DFT results

Crystal  Space group  System  Method  Minimum direct G0W0 band gap (HSE06 starting point) [eV]  Minimum direct gap minus fundamental gap (G0W0 on HSE06) [eV]
LiAlGe  F-43m, No. 216  start: HSE06  G0W0@HSE06  2.35  1.61